Simulation summary

compound & space group & system & functional & remark & CBM depth below vacuum [eV] & measured \\
\hline
ordered Ga$_{0.75}$Al$_{0.25}$Sb(010) & Cm, No. 8 & film thickness 8.7 Å & DFT (PBEsol) & - & 4.06 & - \\
zinc-blende GaSb(110) & F$\bar{4}$3m, No. 216 & film thickness 17.1 Å & WC & - & 4.05 & electron affinity 4.06 eV (single crystal, (110) face, photoelectric threshold minus gap) \\
MgO & - & (001)-cut slab, t ≈ 8 Å, outermost Mg atoms replaced with Ni & DFT (r2SCAN) & - & 3.64 & - \\
MgH$_4$ZnO$_4$ & - & neutral oxygen vacancy (VO) (3-fold site) in a sheet, 20-atom supercell & DFT-LDA & doubtful & 1.28 & - \\
hexagonal diamond Sn(0001) & P6$_3$/mmc, No. 194 & 15.1-Å-thick slab passivated with hydrogen & DFT (PBE) & - & 4.40 & - \\
BaHfN$_2$(11$\bar{2}$0) & R3m, No. 160 & film thickness 7.3 Å & optB88-vdW & - & 1.96 & - \\
ordered Ge$_{0.75}$Si$_{0.25}$(010) & Imm2, No. 44 & 13.1-Å-thick slab passivated with hydrogen & DFT (PBEsol) & - & 3.88 & - \\
LiGaAsI & R3m & (11-20) surface, 10.4 Å film & PBE+D3 & - & 3.98 & - \\
PbCd2S3 & Imm2 & (100) surface, 4.2 Å film & DFT (PBE) & - & 3.00 & - \\
Al$_2$Ga$_2$Te$_2$SeS & - & nanosheet & DFT (PBEsol) & doubtful & 3.87 & - \\
ordered In$_{0.5}$Al$_{0.5}$P(11$\bar{2}$0) & P3m1, No. 156 & film thickness 8.0 Å & rSCAN & - & 3.84 & - \\
LiSbSe$_2$(010) & P2$_1$/m, No. 11 & film thickness 17.2 Å & rev-vdW-DF2 & - & 4.77 & - \\
Li$_3$PS$_4$(100) & I$\bar{4}$2m, No. 121 & film thickness 11.2 Å & HSE06@PBE & - & 3.23 & - \\
zinc-blende Si$_{0.5}$Ge$_{0.5}$(110) & - & 3.9-Å-thick slab passivated with hydrogen & revPBE & - & 2.72 & - \\
Te$_8$S(100) & C2, No. 5 & film thickness 14.7 Å & DFT (PBE) & - & 4.01 & - \\
Ga$_2$NP(11$\bar{2}$0) & P3m1, No. 156 & film thickness 3.6 Å & DFT (PBE) & - & 3.15 & - \\